First-principles data

| formula | space group | system | method | remark | result | measured |
|---|---|---|---|---|---|---|
| AlInN₂ | Pca2₁, #29 | - | GLLB-SC | - | computed smallest direct gap 2.813 eV | Al0.5In0.5N (alloy, wurtzite, P63mc): optical gap 2.56 eV (film, sputtered on sapphire, degenerate n-type 10^20-10^21 cm-3, Burstein-Moss shifted) |
| GeMgO₄Zn | Cm, #8 | lattice fixed to that of MgZnHfO₄ | PBEsol | doubtful: a control may not isolate what it is meant to, or may not be quite as described | computed smallest direct gap 1.200 eV | - |
| Mg5ZnSe3Te3 | P3m1 | - | HSE06 | - | computed smallest direct gap 2.542 eV | - |
| Sb2S3 | R-3c | - | PBE0 | - | computed smallest direct gap 2.348 eV; median energy of the optical transitions 5.017 eV | Sb2S3 (Pnma): smallest direct gap 1.72 eV (single crystal, optical absorption) |